Simulation summary

With DFT-r2SCAN, we obtain for an In atom (bonded to 5 O; 3.91 Å from the defect) at interstitial H (charge -1; as H on metal; nearest metals Zn at 1.6 Å, In at 2.0 Å, Zn at 2.5 Å, Zn at 2.5 Å and Ga at 3.0 Å) in InGaZnO4 (amorphous) (remark: not checked against measurements; a learned potential made the glass; usually not the lowest form at this charge; without the cell's charged background, about 0.2 eV higher per unit of positive charge; with the core hole its sign may differ) an initial-state In 1s binding energy relative to the average for indium in the defect-free film of -0.39 eV and an In 1s binding energy shift without final-state effects, relative to the same atom in the absence of the defect of -0.27 eV.
With DFT-HSE06, we obtain for the Mg-vacancy pair (MgSi–VC) in 4H-silicon carbide (hk pair with h on the C sublattice and k on the Si sublattice, net magnetic moment 0 μB when the charge is 0 and 1 μB when it is -1) (remark: such energies were too low in their lab check) a vertical transition energy for radiative electron capture, initial charge state 0 of 0.45 eV, a vertical optical ionization energy, electron to the conduction band, initial charge state -1 of 1.36 eV, a vertical luminescence energy for valence-band hole capture, initial defect charge -1 of 1.78 eV and a vertical valence-band-to-defect transition energy, initial charge 0 of 2.69 eV.
With scalar-relativistic LDA, we obtain for the isolated neutral Ca–Cs diatomic system (pair energy minus the sum of the isolated-atom energies, lowest state found) (remark: not checked against measurements) an E_int at R = 3.25 Å of 0.315 eV, an E_int at R = 3.5 Å of 0.092 eV, an E_int at R = 3.75 Å of -0.120 eV and an E_int at R = 4 Å of -0.234 eV.
Calculations on gaseous AlHPh⁺ (cation of: hydrido(phenyl)aluminium) with ωB97M-V//ωB97X-D3(BJ) yield a 2S+1 (ground state) of 1.
With harmonic transition-state theory on r²SCAN+rVV10//rev-vdW-DF2, we obtain for SiH3SiH2SiH2* → SiH3SiH2* + SiH2* on Si-terminated tetragonal WSi2(112) (remark: the same calculation in rev-vdW-DF2 missed its lab check on barriers) a log10 kf(200 °C) in s⁻¹ of 5.5, a log10 kf(300 °C) in s⁻¹ of 6.8, a log10 kf(400 °C) in s⁻¹ of 7.7 and a log10(k_rev/s⁻¹) at 300 °C, per site at unit coverages of 0.8.
With DFT-PBEsol, we obtain for Sr3Zr2O7 in the Ruddlesden-Popper structure ((001) film at 0% biaxial strain, space group Cmc21, the ideal Ruddlesden-Popper cell's axes a ≤ b) (remark: not checked against measurements) a mean Zr polar displacement along the a axis of 0.020 Å, a b component of the average Zr polar displacement of 0.020 Å, an avg. Zr polar shift ∥ c of 0.000 Å and a polarization P from ionic displacements and formal charges of 6.6 μC/cm².
With rev-vdW-DF2, we obtain for an atomic Cl overlayer on Ni-terminated δ-Ni2Si(100), with axes b < a < c (slab area 1.05 × 10⁻¹⁴ cm² per cell) (remark: not checked against measurements) an average formation energy per adsorbate at a coverage of 1.0 nm⁻², relative to gas-phase Cl2 of -2.15 eV, an average formation energy per adsorbate at a coverage of 1.9 nm⁻², relative to gas-phase Cl2 of -2.12 eV, an average formation energy per adsorbate at a coverage of 3.8 nm⁻², relative to gas-phase Cl2 of -2.01 eV, an average formation energy per adsorbate at a coverage of 5.7 nm⁻², relative to gas-phase Cl2 of -1.95 eV, an average formation energy per adsorbate at a coverage of 7.6 nm⁻², relative to gas-phase Cl2 of -1.92 eV and an average formation energy per adsorbate at a coverage of 8.6 nm⁻², relative to gas-phase Cl2 of -1.76 eV.
With rev-vdW-DF2, we obtain for I2 on Si-terminated NbSi2(10-12) (remark: this method missed its lab check on binding energies; some starts fell apart, so it may be short-lived) a harmonic-oscillator adsorption free energy at 10 Pa, 200 °C of 0.40 eV, a harmonic-oscillator adsorption free energy at 10 Pa, 300 °C of 0.63 eV and a harmonic-oscillator adsorption free energy at 10 Pa, 400 °C of 0.86 eV.
With scalar-relativistic MP2, we obtain for the isolated neutral Tc–Pb diatomic system (pair energy minus the sum of the isolated-atom energies, lowest state found) (remark: not checked against measurements; lacks spin-orbit coupling, which matters here) an E_int at R = 1.1 Å of 191.1 eV, an E_int at R = 1.2 Å of 125.8 eV, an E_int at R = 1.3 Å of 83.20 eV, an E_int at R = 1.4 Å of 54.71 eV, an E_int at R = 1.6 Å of 23.26 eV and an E_int at R = 1.8 Å of 8.471 eV.
With r²SCAN+rVV10, we obtain for a surface Rh atom (bonded to 9 Rh, and to Ru of the adsorbate; level with the adsorbate-free surface's top heavy atom; one of 2 alike) beside intact adsorbed Ru(EtCp)2 on clean Rh(111) (adsorbed at a surface density of 1.01 × 10¹⁴ per cm²) (remark: partly dissociated, with a bond stretched by over 18%) a shortest Rh-Rh bond distance of 2.65 Å, a maximum Rh–Rh bond length of 2.76 Å and a bond length between surface Rh and adsorbate Ru of 2.70 Å.
With r²SCAN ΔSCF, we obtain for Zr on Hf's site next to interstitial O in monoclinic HfO2 (space group P21/c) (charge +2, atom: O with 2 O at 1.47 to 1.50 Å and 2 Hf at 2.27 to 2.61 Å, part of the defect) (remark: such values missed their lab check) an initial-state contribution to the O 1s core-level shift relative to the average over O sites in the perfect crystal of 6.13 eV.
Calculations on the aqueous cleavage of the Si-O bond of Si(CH3)3-OSi(CH3)2(OSi(CH3)3) by OH⁻ (3 added explicit waters, c(etchant) = 1 mol/L, along the associative path) with r²SCAN-D4/SMD//B3LYP-D4 (remark: this method missed its lab check) yield a Gibbs free energy barrier at 25 °C (largest rise from the reactants or any preceding minimum) of 88.5 kJ mol⁻¹ and a log10 of the per-bond transition state theory rate in s⁻¹ at 25 °C in 1 M etchant of -2.7.
Calculations on InAs (F-43m) with Ge on 1.56% of the In sites (2.8×10²⁰ cm⁻³) (periodic array of neutral dopants, at the undoped r2SCAN+rVV10 lattice, no spin-orbit coupling) with DFT-r2SCAN (remark: the same calculation in HSE06 missed its lab check; the sampled k-points may miss some valleys) yield an increase in the optical gap ΔEg,opt (undoped host, equal electron density in jellium) of 1.287 eV, a conductivity effective mass of the undoped host with an equal electron concentration in jellium of 0.233 m0 and an unscreened plasma frequency of the undoped host with the same number of electrons in a jellium background of 1.28 eV.
Calculations on an isolated pair of neutral Mo and Ba atoms (lowest electronic state found, head-on collision, by centre-of-mass energy) with scalar-relativistic CCSD(T) (remark: not checked against measurements) yield a distance of closest approach at 10 eV of 1.755 Å, a distance of closest approach at 30 eV of 1.524 Å, a distance of closest approach at 100 eV of 1.243 Å, a distance of closest approach at 300 eV of 0.978 Å, a distance of closest approach at 1000 eV of 0.714 Å and a distance of closest approach at 3000 eV of 0.514 Å.
Calculations on a C atom (in C2H3O; bonded to 3 H and C) of reacted acetic acid (split into C2H3O (on Ir and O) and OH (on Ir)) on Ir(111) slab with a p(2×2) array of O adatoms in threefold fcc positions (¼ monolayer) (adsorbed at a surface density of 0.98 × 10¹⁴ per cm²) with r²SCAN ΔSCF on r²SCAN+rVV10 geometries (remark: other products may be lower) yield a C 1s binding energy (referenced to the Fermi level, calibrated to one measured line) of 284.60 eV.
Calculations on an N atom (in C4H11NSi; bonded to 2 C and Si, and to Si of the surface) of reacted SiMe3(NMe2) (split into C4H11NSi (on N and Si), H (on N) and CH3 (on Si)) on bare (0001) β-Si3N4 (adsorbed at a surface density of 0.67 × 10¹⁴ per cm²) with HSE06 ΔSCF on r²SCAN+rVV10 geometries (remark: not checked against measurements; the surface is metastable, as it has a lower form; other products may be lower) yield a N 1s core-level shift relative to N bonded to 2 C and one Si in gas-phase SiMe3(NMe2) of 2.83 eV.
Calculations on the aqueous cleavage of the Si-O bond of Si(OH)2-O in the ring Si(OH)2O(Si(OH)2O) (a cluster model of strained SiO2) by water (helped by H3PO4) (3 added explicit waters, c(etchant) = 1 mol/L, along the associative path) with ωB97M-V/SMD//B3LYP-D4 (remark: this method missed its lab check) yield a Gibbs free energy barrier at 25 °C (largest rise from the reactants or any preceding minimum) of 32.9 kJ mol⁻¹, a log10 of the per-bond transition state theory rate in s⁻¹ at 25 °C in 1 M etchant of 7.0 and a dilute-limit log k at 25 °C (k = second-order Eyring rate constant per bond in M⁻¹ s⁻¹) of 7.0.
Calculations on SiClI(ads) → SiCl(ads) + I(ads) on CoSi(100) with mixed Co/Si termination with rev-vdW-DF2 yield a dTS(Si-I), breaking bond of 3.41 Å, an absolute value of the transition-state imaginary frequency, frozen slab of 30 cm-1, a total net Bader charge of the adsorbed species in the TS geometry of -0.30 e and a ZPE correction to Ea,fwd of -0.01 eV.
Calculations on a Si atom (bonded to 4 O at 1.59 to 1.63 Å; 2.1 Å into the amorphous SiO2 from the interface) in a stack of a-La2O3/a-SiO2 stack with r²SCAN ΔSCF on HSE06 geometries (remark: atoms' shifts narrowly missed their lab check; one small model of the interface; the frozen core made Si's shifts 12% too large in test molecules) yield a core-level shift (CLS) of Si 2p from its mean binding energy at interior sites of the amorphous SiO2 of -0.40 eV.
Calculations on the 180° polarization domain wall on (31-40) in wurtzite-structure MgSe (kinked IDB*, kink spacing 3½ cells, migrating by kink motion, +3% biaxial strain perpendicular to the polar axis) with HSE06 on r²SCAN+rVV10 geometries (remark: not checked against measurements; small changes of the gap are unreliable) yield a calculated energy band gap (of a single domain, on the supercell's k-mesh) of 3.24 eV, a calculated energy band gap (with the walls, on the supercell's k-mesh) of 3.21 eV, an upward shift of the valence band top from its single-domain position of 0.04 eV and a CBM shift with respect to the single domain of 0.01 eV.
With RPBE + transition-state theory with a kT/h prefactor, we obtain for V_O near the a-SiO2/a-InGaZnO4 interface, model 2 (1.8 Å into the amorphous SiO2 from interface 1, total charge 0, reaction: Si-Si + NH3 → Si-NH2 + H-Si) (remark: one path at one site in one model; may include a change elsewhere in the stack; more than one step, with one saddle converged; not checked against measurements) a log10 of the ZPE-corrected forward rate constant in s⁻¹ at 125 °C of 7.0, a log10 of the ZPE-corrected forward rate constant in s⁻¹ at 400 °C of 9.7, a log10 of the ZPE-corrected reverse rate constant in s⁻¹ at 125 °C of -9.3 and a log10 of the ZPE-corrected reverse rate constant in s⁻¹ at 400 °C of 0.0.
With r²SCAN+rVV10, we obtain for HfO2 in the tetragonal P42/nmc phase with 25% germanium substitution on the cation sublattice (no applied stress, one SQS realization with cell contents Hf24Ge8O64) (remark: the tetragonal cell is distorted, and is tetragonal only on average) an effective coordination number of Ge of 4.8, a mean bond length of germanium atoms of 1.853 Å, an effective coordination number of Hf of 6.2, a mean bond length of hafnium atoms of 2.105 Å, an effective coordination number of O of 2.7 and a mean bond length of oxygen atoms of 2.014 Å.
With rev-vdW-DF2, we obtain for CH2C(CH)C(CH2)O* + O* → CH2C(C)C(CH2)O* + OH* on Ru(10-11) (remark: not checked against measurements) an energy change of the surface reaction, each species adsorbed on its own of 0.11 eV.
With DFT-r2SCAN, we obtain for substitutional N on the O site in amorphous In-Zn-O (In:Zn = 1:3) (in place of an O atom that was bonded to two Zn (1.92, 2.15 Å) and two In (2.17, 2.43 Å)) (remark: a learned potential made the glass; not checked against measurements, and a related check on crystals missed; one site in one model; includes a lasting rearrangement of the glass) a (+/-) level relative to the valence band maximum of 0.37 eV.